With TM, we obtain for Sr3As2P in P-62m (remark: doubtful: the gap is so narrow that the bands may be inverted) a conduction-band effective mass of 0.20 m_0.
With r2SCAN+D4, we obtain for monoclinic AgCu2K3C6 in C2/m, monoclinic a conduction-band effective mass of 0.53 m_0.
With r²SCAN, we obtain for Al5P3As2 in C2 (remark: doubtful) a conduction-band effective mass of 0.32 m_0.
Calculations on rhombohedral Ga5InP6 in R3, rhombohedral with MS-PBEl yield a conduction-band effective mass of 0.17 m_0.
Calculations on tetragonal Al2InLaN4 in I-4, tetragonal with r²SCAN yield a conduction-band effective mass of 0.24 m_0.
With SCAN+rVV10, we obtain for SrMgBeN2 in I4mm a conduction-band effective mass of 0.21 m_0.
With LDA, we obtain for hexagonal AlAgO2 in P63/mmc, hexagonal a conduction-band effective mass of 0.52 m_0.
Calculations on monoclinic NbYO4 in P2/c, monoclinic with PBEsol yield a conduction-band effective mass of 1.84 m_0.
Calculations on PoAlGaTe4 in I-4 with SCAN+rVV10 (remark: doubtful) yield a conduction-band effective mass of 0.44 m_0.
Calculations on rhombohedral Na8SF6 in R-3, rhombohedral with LDA+U yield a conduction-band effective mass of 0.46 m_0.
Calculations on tetragonal AlCd2AuS4 in I-42m, tetragonal with r2SCAN+rVV10+SOC yield a conduction-band effective mass of 0.17 m_0.
With r²SCAN, we obtain for rhombohedral BiScSr2O6 in R-3, rhombohedral a conduction-band effective mass of 0.63 m_0.